First-principles data

isolated slab with 5 metal-atom layers built from bulk P21/c HfO$_2$ in the (-111) orientation, H$_2$O coverage of 1 per 44 Å² on each side / one-shot HSE06 on r2SCAN+rVV10 orbitals and geometries (remark: not checked against measurements) / energy with respect to the bulk monoclinic (P21/c) phase and isolated H$_2$O at 0 K 178.9 meV per cation
isolated slab with 2 metal-atom layers built from bulk P42/nmc ZrO$_2$ in the (101) orientation, indices for (a, b, c) = (3.6, 3.6, 5.2) Å, 4 H$_2$O(ads) per 45 Å² on each side / PBEsol on r2SCAN+rVV10 geometries (remark: not checked against measurements) / energy with respect to the bulk monoclinic (P21/c) phase and isolated H$_2$O at 0 K -178.6 meV per cation / E(parent bulk) − E(monoclinic P21/c bulk) 78.7 meV per cation
a free-standing (100) film of 6 cation layers cut from antipolar orthorhombic (Pbca) Hf0.5Zr0.5O2, indexed on a 10.0 × 5.2 × 5.1 Å cell, Hf and Zr in alternate planes, with 1 H2O taken up on each face per 27 Å² cell / PBEsol on r2SCAN+rVV10 geometries (remark: not checked against measurements) / energy with respect to the bulk monoclinic (P21/c) phase and isolated H$_2$O at 0 K 241.8 meV per cation / E(parent bulk) − E(monoclinic P21/c bulk) 40.9 meV per cation